[transition-state theory on r2SCAN+rVV10] methylated amorphous SiO₂ as a model for SiOCH, with 2.8 Si–CH₃ nm⁻² and 1.4 OH nm⁻², H2 adsorbed on a full inhibitor layer of (dimethylamino)trimethylsilane (bound by SiMe3(NMe2) + H* → SiC3H9* + C2H7N; 0.7 per nm²), 1.45 nm² periodic slab, gas held at 10 Pa (remark: this method missed its lab check on layers' densities and losses; one patch of a glass that a learned potential made; the slab may have a lower form): log10 of the equilibrium fractional coverage by the intact molecule at 250 °C, ignoring reactions = -6.7
[transition-state theory on r2SCAN+rVV10] clean tungsten (110) surface, bis(ethylcyclopentadienyl)ruthenium adsorbed on a full inhibitor layer of butanethiol (bound by BuSH → C4H9* + S* + ½ H2; 2.7 per nm²), less one molecule per cell,, 1.48 nm² periodic slab, gas held at 10 Pa (remark: not checked against measurements; with estimated vibrations): log10 of the equilibrium fractional coverage by the intact molecule at 250 °C, ignoring reactions = 0.0
[transition-state theory on rev-vdW-DF2//r2SCAN+rVV10] amorphous Si₃N₄ with 4.3×10¹⁴ cm⁻² NH₂ and 4.3×10¹⁴ cm⁻² NH, methoxo(methyl)bis(methylcyclopentadienyl)hafnium adsorbed on a full inhibitor layer of acetylacetone (enol) (bound by Hacac + NH2* → C5H7O2* + NH3; 3.4 per nm²), 1.16 nm² periodic slab, gas held at 10 Pa (remark: not checked against measurements; one patch of a glass that a learned potential made; the slab has a lower form; with estimated vibrations): log10 of the equilibrium fractional coverage by the intact molecule at 250 °C, ignoring reactions = -8.8
[transition-state theory on r2SCAN+rVV10] amorphous Al2O3 with 7.2 OH per nm², tricarbonyl(cycloheptatriene)molybdenum adsorbed on a full inhibitor layer of bis(dimethylamino)dimethylsilane (bound by SiMe2(NMe2)2 + H* → SiC4H12N* + C2H7N; 1.8 per nm²), less one molecule per cell,, 1.11 nm² cell, gas at 10 Pa (remark: not checked against measurements; one patch of a glass that a learned potential made; the slab has a lower form; with estimated vibrations): log10 of the equilibrium fractional coverage by the intact molecule at 250 °C, ignoring reactions = -4.5
[transition-state theory on r2SCAN+rVV10] amorphous HfO2 with 6.7 OH per nm², HfCl4 adsorbed on a full inhibitor layer of (dimethylamino)trimethylsilane (bound by SiMe3(NMe2) + H* → SiC3H9* + C2H7N; 2.5 per nm²), 1.19 nm² cell, gas at 10 Pa (remark: not checked against measurements; one patch of a glass that a learned potential made; with estimated vibrations): log10 of the equilibrium fractional coverage by the intact molecule at 250 °C, ignoring reactions = -2.7
[transition-state theory on r2SCAN+rVV10] clean ruthenium (0001) surface, RuO4 adsorbed on a full inhibitor layer of (dimethylamino)trimethylsilane (bound by SiMe3(NMe2) → SiC5H14N* + ½ H2; 1.9 per nm²), 1.57 nm² periodic slab, gas held at 10 Pa (remark: not checked against measurements; the inhibitors move aside, over an unknown barrier; with estimated vibrations): log10 of the equilibrium fractional coverage by the intact molecule at 250 °C, ignoring reactions = 0.0
[transition-state theory on r2SCAN+rVV10] clean molybdenum (110) surface, MoOCl4 adsorbed on a full inhibitor layer of ethanol (bound by EtOH → C2H5O* + ½ H2; 5.9 per nm²), 1.54 nm² periodic slab, gas held at 10 Pa (remark: not checked against measurements; the adsorbed precursor is ionized, so this holds only at about one per cell; with estimated vibrations): log10 of the equilibrium fractional coverage by the intact molecule at 400 °C, ignoring reactions = 0.0
[transition-state theory on optB88-vdW//r2SCAN+rVV10] clean (100)-oriented TiN surface, Mo(C6H6)2 adsorbed on a full inhibitor layer of bis(dimethylamino)dimethylsilane (bound by SiMe2(NMe2)2 → SiC4H12N* + C2H6N*; 1.1 per nm²), less one molecule per cell,, 1.78 nm² periodic slab, gas held at 10 Pa (remark: not checked against measurements; a structure isn't fully relaxed; its electronic state is in doubt; with estimated vibrations): log10 of the equilibrium fractional coverage by the intact molecule at 250 °C, ignoring reactions = -3.6
[transition-state theory on optB88-vdW//r2SCAN+rVV10] clean copper (111) surface, (cyclopentadienyl)tris(dimethylamido)hafnium adsorbed on a full inhibitor layer of iodoethane (bound by EtI → C2H5* + I*; 2.7 per nm²), 1.48 nm² periodic slab, gas held at 10 Pa (remark: not checked against measurements; with estimated vibrations): log10 of the equilibrium fractional coverage by the intact molecule at 250 °C, ignoring reactions = -6.9